DFT results

CH3OH* + O* → CH3O* + OH* on Mo(321); optB88-vdW//rev-vdW-DF2 (remark: the same calculation in rev-vdW-DF2 missed its lab check; a lower minimum lies just before the saddle; no saddle was found on the path; the top lies below the separated reactants or products); barrier along the proposed path, relative to the separately adsorbed reactants: -0.11 eV